Calculations on an atomic N adsorbate on the (0001)-oriented surface of Ru (P6₃/mmc) (unreconstructed, with the B step (close-packed, with a triangular microfacet), on the vicinal (01-19) surface with terraces 10.5 Å wide on average, between A and B steps in turn, one N per 8.1 Å of step, with N at the step, bonded to 1 Ru of the terrace, 1 Ru of the step's edge and 2 Ru of the step's foot) with GGA-PBEsol yield a height h above the ideal (unrelaxed) step edge of -0.79 angstrom, a lateral offset from the unrelaxed step edge toward the lower terrace of 1.68 angstrom and a nearest N–Ru separation of 1.95 angstrom. With GGA-PBEsol, we obtain for the Cd solute atom at the (111) surface of Pd (Fm3̄m) (unreconstructed, with the A step (close-packed, with a square microfacet), on the vicinal (557) surface with terraces 13.4 Å wide, one Cd per 8.2 Å of step, with Cd attached to the step as an adatom) a height h above the ideal (unrelaxed) step edge of 0.02 angstrom, a lateral offset from the unrelaxed step edge toward the lower terrace of 2.29 angstrom and a nearest Cd–Pd separation of 2.72 angstrom. Calculations on an atomic H adsorbate on the (100)-oriented surface of Cu (Fm3̄m) (unreconstructed, with the step along [011], on the vicinal (9 -1 1) surface with terraces 11.4 Å wide, one H per 7.6 Å of step, with H at the step, bonded to 2 Cu of the step's edge and 2 Cu of the terrace) with GGA-PBEsol yield a height h above the ideal (unrelaxed) step edge of 0.54 angstrom, a lateral offset from the unrelaxed step edge toward the lower terrace of -1.30 angstrom and a nearest H–Cu separation of 1.85 angstrom. With GGA-PBEsol, we obtain for adsorbed atomic O on the (111) surface of Ni (Fm-3m) (unreconstructed, with the A step (close-packed, with a square microfacet), on the vicinal (557) surface with terraces 12.0 Å wide, one O per 7.3 Å of step, with O at the step, bonded to 2 Ni of the step's edge) a height h above the ideal (unrelaxed) step edge of 1.09 angstrom, a lateral offset from the unrelaxed step edge toward the lower terrace of 0.44 angstrom and a nearest O–Ni separation of 1.73 angstrom.